LAK on r2SCAN geometries run on antimony-doped R3m InGaZnO4 with a dopant concentration of 1.4×10²¹ cm⁻³ (11.1% of the indium sites), periodically doped crystal, Ga and Zn segregated by layer, neutral dopants, cell held at the pristine r2SCAN size and shape, no spin-orbit interaction (remark: not checked against measurements) finished: computed average in-gap impurity band energy relative to the VBM = 1.63 eV, computed lower edge of the in-gap impurity band relative to the VBM = 1.18 eV, computed in-gap impurity band top (VBM = 0) = 1.73 eV, fractional occupation of the impurity band in the band gap = 100 %, projection of the in-gap impurity band onto the Sb atom = 32 %, projection of the in-gap impurity band onto the atoms adjacent to Sb = 51 %